First-principles data

Crystal  Space group  Functional  Formation energy from the elements [eV atom⁻¹]
AgCu3O4  P42/m, #84  r²SCAN+U  -0.62
C14 MgCo2  P63/mmc, #194  r2SCAN  0.02
Sc4Pd2PtAu  R-3m  r2SCAN  -1.01
AgCuRhO4  Imma  r2SCAN  -0.62
Ti3PtC  R-3c  r2SCAN  -0.94
YMgPt2Al2  P-3m1, #164  r2SCAN  -1.05
CeSn2S4  Cmcm, #63  r2SCAN  -1.08
Fr6Br3Cl2  C2/m, #12  r²SCAN+rVV10  -1.84
SrAlH5  Pbcm  r2SCAN  -0.40
Fe2Al13  P-1, #2  r2SCAN  -0.05
CsCu2PuCl8  P-3m1, #164  r²SCAN+rVV10  -1.50
Ca2Pd12As7  P-3, #147  r2SCAN  -0.60
Li2AuAs  Cmcm, #63  r2SCAN  -0.64
Zr2Zn3Al  Fmmm, #69  r2SCAN  -0.43
YAu4Al3  P4/mmm, #123  r2SCAN  -0.54
Li2YbSnO4  Imm2, #44  r2SCAN  -2.27